Compound	Case	Functional	Remark	Result
reaction Al(N(CH3)2)2(CH3)* → Al(N(CH3)2)2* + CH3* on Al-terminated D023-ZrAl3(110)	-	optB88-vdW//rev-vdW-DF2	this method puts whole depositions too far uphill	reaction energy for separately adsorbed reactants and products 0.31 eV
HfSiO$_{4}$ glass	reaction Si-O + HCl → Si-Cl + H-O of one molecule with one Si-O bond, at a 1.65 Å scissile bond chosen as representative, where the attacked silicon has 4 O ligands and the leaving oxygen binds 1 Si and 2 Hf at 95° and 127° to the bond	rev-vdW-DF2 on r²SCAN+rVV10 geometries	the same calculation in r2SCAN+rVV10 missed its lab check on reaction energies; a learned potential made the glass; other bonds change too; the search is unsure in glasses with a metal; the molecule splits at another bond first	overall reaction energy from the free gas molecule and guest-free glass to the product (negative if downhill) 1.18 eV